First-principles data

Calculations on CuScSe₂ (I-42d) with r²SCAN+SOC yield a computed smallest direct gap of 1.447 eV.

Calculations on Pb4SSe3 (R-3m) with DFT (PBEsol) yield a volume of 27.7 Å³ per atom.

With r2SCAN meta-GGA, we obtain for GaZn₂Ge (R3m) (lattice fixed to that of GaAl₂Ge) a mean distance to the nearest neighbour of 2.651 Å and a mean distance from the Zn site to its 7 nearest neighbours of 2.676 Å.

Calculations on MgGeF₆ (Fm-3m) with PET-MAD-S 1.6 (machine-learned potential) yield a longitudinal speed of sound in a polycrystal of 6.772 km/s, a transverse speed of sound in a polycrystal of 3.790 km/s and an elastic Debye temperature of 529.3 K.